Simulation summary

formula	space group	case	method	remark	result
AgInSeS	Pm	-	r²SCAN	-	average distance from S to its 4 nearest neighbors 2.533 Å; average distance from Se to its 4 nearest neighbors 2.650 Å
HgCd<sub>3</sub>SeTe<sub>3</sub>	P3m1	-	r²SCAN	-	direction-averaged hole mass m<sub>h</sub> (harmonic mean) 0.119 m_0
Ag2ZnPbTe4	I-42m	-	SevenNet-l3i5 (machine-learned potential)	-	G<sub>H</sub> 6.75 GPa; isotropic Young's modulus in the Voigt–Reuss–Hill (VRH) scheme 18.84 GPa; stiffness matrix element C11 35.25 GPa; stiffness matrix element C12 25.72 GPa; stiffness matrix element C13 28.16 GPa; stiffness matrix element C33 39.55 GPa
AlNO4	I-4	-	r²SCAN	-	bulk modulus B<sub>0</sub> 57 GPa
calcium platinum phosphide CaPtP	P-6m2	-	HSE	-	computed band gap 0.00 eV
Sr<sub>2</sub>Ni<sub>2</sub>Si<sub>5</sub>Ge	Amm2	6 GPa	MACE-MPA-0 (machine-learned potential)	without LO-TO splitting	highest phonon wavenumber at q = 0 (without LO–TO splitting) 368 cm⁻¹
Ba<sub>2</sub>MgCdZn<sub>2</sub>Se<sub>6</sub>	C2/m	biaxially strained by +0.8% in the (010) plane	r²SCAN	-	strain-induced change in total energy 0.658 meV/atom; average in-plane stress (tensile positive) 0.500 GPa
Fe<sub>2</sub>NiPb intermetallic	F-43m	-	PET-OMat-S (machine-learned potential)	without LO-TO splitting	highest phonon wavenumber at q = 0 (without LO–TO splitting) 205 cm⁻¹